1. bare copper(111), reaction C7H5O2* → C7H5O* + O* at a full inhibitor layer of benzoic acid (bound by PhCOOH → C7H5O2* + ½ H2; 5.4 per nm²), 1.48 nm² cell: r2SCAN+rVV10 (remark: other bonds change too) d$_{TS}$(C–O) of the bond cleaved in the reaction 1.97 angstrom, TS imaginary frequency (lower bound) 328 cm-1, zero-point energy correction to the activation energy -0.09 eV
2. bare ruthenium(0001), reaction Ru(EtCp)2 → C14H17Ru* + H* (by C-H scission; Ru(EtCp)2 = bis(ethylcyclopentadienyl)ruthenium) at a full inhibitor layer of (3-aminopropyl)triethoxysilane (bound by APTES → SiC9H22NO3* + ½ H2; 1.3 per nm²), 1.57 nm² cell, gas at 10 Pa: transition-state theory on rev-vdW-DF2//r2SCAN+rVV10 (remark: not checked against measurements; assumes that the H is carried off; the inhibitors move aside, over an unknown barrier; with estimated vibrations) lg(r$_{net}$ / s⁻¹) per site, competing pathways excluded, T = 150 °C 1.1, lg(r$_{net}$ / s⁻¹) per site, competing pathways excluded, T = 250 °C 0.6, lg(r$_{net}$ / s⁻¹) per site, competing pathways excluded, T = 350 °C 0.3
3. OH-terminated amorphous Al$_2$O$_3$ (7.2 OH nm⁻²), reaction O-H* + InMe3 → O-InMe2* + CH4 (InMe3 = trimethylindium) at a full inhibitor layer of aniline (bound by aniline + OH* → C6H6N* + H2O; 4.5 per nm²), less one molecule per cell,, 1.11 nm² cell, gas at 10 Pa: transition-state theory on rev-vdW-DF2//r2SCAN+rVV10 (remark: not checked against measurements; one patch of a glass that a learned potential made; the slab has a lower form; with estimated vibrations) lg(r$_{net}$ / s⁻¹) per site, competing pathways excluded, T = 150 °C -8.0, lg(r$_{net}$ / s⁻¹) per site, competing pathways excluded, T = 250 °C -7.1, lg(r$_{net}$ / s⁻¹) per site, competing pathways excluded, T = 350 °C -6.5
4. bare (100) face of TiN, reaction [C4H9S]* + AlH3(NMe3) → H* + [C4H9S]AlH2(NMe3) (AlH3(NMe3) = trihydrido(trimethylamine)aluminium) at a full inhibitor layer of butanethiol (bound by BuSH → C4H9S* + ½ H2; 5.6 per nm²), 1.78 nm² cell, gas at 10 Pa: transition-state theory on r2SCAN+rVV10 (remark: not checked against measurements; a higher saddle may lie on the way; from a constrained structure, not a true saddle; other bonds change too; the reference layer relaxed to a lower form; the top is only an upper limit; the top may be a constrained point on the way into the layer; with estimated vibrations) log k$_b$ (base 10, backward reaction, s⁻¹) at 250 °C 5.7
5. OH-terminated amorphous HfO$_2$ (6.7 OH nm⁻²), reaction O-H* + Hf(NMe2)4 → O-Hf(NMe2)3* + HNMe2 (Hf(NMe2)4 = tetrakis(dimethylamido)hafnium) at a full inhibitor layer of CF3C2H4SH (bound by CF3C2H4SH + OH* → C3H4SF3* + H2O; 3.3 per nm²), 1.19 nm² cell, gas at 10 Pa: transition-state theory on optB88-vdW//r2SCAN+rVV10 (remark: not checked against measurements; an unconfirmed saddle; one patch of a glass that a learned potential made; the separated products may be too high; with estimated vibrations) lg(r$_{net}$ / s⁻¹) per site, competing pathways excluded, T = 150 °C -4.5, lg(r$_{net}$ / s⁻¹) per site, competing pathways excluded, T = 250 °C -5.2, lg(r$_{net}$ / s⁻¹) per site, competing pathways excluded, T = 350 °C -5.6
6. α-cristobalite SiO2(101) with 4.9 Si-H per nm², bis(ethylbenzene)molybdenum adsorbed, 1.63 nm² cell, gas at 10 Pa: transition-state theory on rev-vdW-DF2//r2SCAN+rVV10 (remark: not checked against measurements) log10 of the equilibrium fractional coverage by the intact molecule at 250 °C, ignoring reactions -9.8
7. Mo(110) with a (2×1) array of threefold-coordinated O adatoms at a coverage of 0.5 ML, reaction Hf(NMe2)4 → HfC6H18N3* + C2H6N* (Hf(NMe2)4 = tetrakis(dimethylamido)hafnium) at a full inhibitor layer of butanethiol (bound by BuSH → C4H9S* + ½ H2; 5.0 per nm²), less one molecule per cell,, 1.82 nm² cell, gas at 10 Pa: transition-state theory on r2SCAN+rVV10 (remark: not checked against measurements; from a constrained structure, not a true saddle; the final products' energy is unknown; the inhibitors move aside, over an unknown barrier; the reference layer relaxed to a lower form; with estimated vibrations) lg(r$_{net}$ / s⁻¹) per site, competing pathways excluded, T = 150 °C -36.2, lg(r$_{net}$ / s⁻¹) per site, competing pathways excluded, T = 250 °C -30.7, lg(r$_{net}$ / s⁻¹) per site, competing pathways excluded, T = 350 °C -27.0
8. distorted cubic TaN(100), bare, reaction [C5H14NSi]* + HfCl4 → Cl* + [C5H14NSi]HfCl3* at a full inhibitor layer of (dimethylamino)trimethylsilane (bound by SiMe3(NMe2) → SiC5H14N* + ½ H2; 1.9 per nm²), 1.54 nm² cell, gas at 10 Pa: transition-state theory on r2SCAN+rVV10 (remark: not checked against measurements; an upper limit; from a constrained structure, not a true saddle; its electronic state is in doubt; other bonds change too; the ideal slab's distortion is peculiar to this cell; the true top may be higher; with estimated vibrations) Arrhenius activation energy referenced to the adsorbed state at 250 °C 4.40 eV, log10(ν / s⁻¹) of the reaction out of the adsorbed state at 250 °C 13.1, log10(k/s⁻¹) from the adsorbed state at 250 °C -29.3, log10 of the reactive sticking probability at 250 °C -21.6
9. a-Si$_3$N$_4$ with 4.3 NH$_2$/nm² and 4.3 NH/nm², reaction N-H* + HfCl4 → N-HfCl3* + HCl at a full inhibitor layer of (3-aminopropyl)triethoxysilane (bound by APTES → SiC9H22NO3* + H*; 1.7 per nm²), less one molecule per cell,, 1.16 nm² cell, gas at 10 Pa: transition-state theory on r2SCAN+rVV10 (remark: not checked against measurements; an unconfirmed saddle; its edge-sharing tetrahedra may be unusually reactive; one patch of a glass that a learned potential made; the slab has a lower form; with estimated vibrations) Arrhenius activation energy referenced to the adsorbed state at 250 °C 0.74 eV, log10(ν / s⁻¹) of the reaction out of the adsorbed state at 250 °C 13.1, log10(k/s⁻¹) from the adsorbed state at 250 °C 6.0, log k$_b$ (base 10, backward reaction, s⁻¹) at 250 °C 12.2, log10 of the reactive sticking probability at 250 °C 0.0
10. bare W(110), reaction Hf(MeCp)2Me2 → Hf(MeCp)Me2* + MeCp* (Hf(MeCp)2Me2 = dimethylbis(methylcyclopentadienyl)hafnium) at a full inhibitor layer of acetic acid (bound by AcOH → C2H3O2* + ½ H2; 7.4 per nm²), 1.48 nm² cell: r2SCAN+rVV10 (remark: not checked against measurements; a surface atom is drawn up, over an unknown barrier; from a constrained structure, not a true saddle; the inhibitors move aside, over an unknown barrier) TS energy relative to separated reactants 9.49 eV, transition-state energy relative to the adsorbed state 9.97 eV
11. bare (110) face of NiAl, tetrakis(dimethylamido)hafnium adsorbed on a full inhibitor layer of butanethiol (bound by BuSH → C4H9S* + ½ H2; 6.5 per nm²), 0.92 nm² cell, gas at 10 Pa: transition-state theory on r2SCAN+rVV10 (remark: not checked against measurements; crowded by its periodic images; with estimated vibrations) log10 of the equilibrium fractional coverage by the intact molecule at 250 °C, ignoring reactions -10.2
12. NH$_2$/OH/NH-terminated amorphous Si$_2$N$_2$O (1.7, 3.4 and 3.4 groups/nm², respectively), reaction O-[C3H9Si]* + Ru(EtCp)2 → O-Ru(EtCp)* + [C3H9Si]EtCp (Ru(EtCp)2 = bis(ethylcyclopentadienyl)ruthenium) at a full inhibitor layer of (dimethylamino)trimethylsilane (bound by SiMe3(NMe2) + H* → SiC3H9* + C2H7N; 2.5 per nm²), less one molecule per cell,, 1.18 nm² cell, gas at 10 Pa: transition-state theory on rev-vdW-DF2//r2SCAN+rVV10 (remark: not checked against measurements; a higher saddle may lie on the way; from a constrained structure, not a true saddle; its edge-sharing tetrahedra may be unusually reactive; one patch of a glass that a learned potential made; the slab has a lower form; with estimated vibrations) lg(r$_{net}$ / s⁻¹) per site, competing pathways excluded, T = 150 °C -41.5, lg(r$_{net}$ / s⁻¹) per site, competing pathways excluded, T = 250 °C -33.9, lg(r$_{net}$ / s⁻¹) per site, competing pathways excluded, T = 350 °C -28.7
13. amorphous MoO3 with 4.1 OH per nm² (a model of molybdenum's native oxide), reaction Ru(tmm)(CO)3 → Ru(tmm)(CO)2* + CO (Ru(tmm)(CO)3 = tricarbonyl(trimethylenemethane)ruthenium) at a full inhibitor layer of aniline (bound by aniline + OH* → C6H6N* + H2O; 2.7 per nm²), less one molecule per cell,, 1.46 nm² cell: rev-vdW-DF2//r2SCAN+rVV10 (remark: not checked against measurements; a structure isn't fully relaxed; one patch of a glass that a learned potential made) reaction energy to the adsorbed products, relative to the separated reactants 0.45 eV, ΔE$_r$ for non-interacting reactants going to non-interacting products 0.66 eV
14. hydroxylated hexagonal La2O3(0001), with 10.0 OH per nm², reaction O-H* + Hf(NMe2)4 → O-Hf(NMe2)3* + HNMe2 (Hf(NMe2)4 = tetrakis(dimethylamido)hafnium) at a full inhibitor layer of butanethiol (bound by BuSH + OH* → C4H9S* + H2O; 5.8 per nm²), less one molecule per cell,, 1.20 nm² cell: r2SCAN+rVV10 (remark: not checked against measurements; from a constrained structure, not a true saddle; the slab has a lower form; the surface has many forms, and lower ones may exist) TS energy relative to separated reactants 4.25 eV, transition-state energy relative to the adsorbed state 4.99 eV, increase in TS energy caused by the inhibitor, relative to the uninhibited surface, each at its best site 5.98 eV
15. amorphous WO$_3$, OH coverage 4.1 nm⁻² (native WOx model), HfCl4 adsorbed on a full inhibitor layer of trimethoxy(propyl)silane (bound by Si(nPr)(OMe)3 + H* → SiC5H13O2* + CH4O; 2.0 per nm²), less one molecule per cell,, 1.46 nm² cell: r2SCAN+rVV10 (remark: not checked against measurements; one patch of a glass that a learned potential made) adsorption energy for molecular (undissociated) adsorption, negative if favorable -1.59 eV
16. H-covered Si$_{0.5}$Ge$_{0.5}$(100)-(2×1) in which both atoms of every dimer carry one H each, reaction Si-H* + Hf(NMe2)4 → Si-NMe2* + HfH(NMe2)3 (Hf(NMe2)4 = tetrakis(dimethylamido)hafnium), 1.22 nm² cell, gas at 10 Pa: transition-state theory on r2SCAN+rVV10 (remark: this method missed its lab check on sticking probabilities; an approximate top, which may be no true saddle; one random arrangement of the alloy; with estimated vibrations) lg(r$_{net}$ / s⁻¹) per site, competing pathways excluded, T = 150 °C -5.3, lg(r$_{net}$ / s⁻¹) per site, competing pathways excluded, T = 250 °C -5.0, lg(r$_{net}$ / s⁻¹) per site, competing pathways excluded, T = 350 °C -4.8, lg(r$_{net}$ / s⁻¹) per site, competing pathways excluded, T = 450 °C -4.6
17. bare cobalt(0001), reaction Mo(PhEt)2 → C16H19Mo* + H* (by C-H scission; Mo(PhEt)2 = bis(ethylbenzene)molybdenum), 1.47 nm² cell, gas at 10 Pa: transition-state theory on rev-vdW-DF2//r2SCAN+rVV10 (remark: this method missed its lab check on sticking probabilities; a higher saddle may lie on the way; a lower path may exist; a structure isn't fully relaxed; with estimated vibrations) log10 of the reactive sticking probability at 250 °C 0.0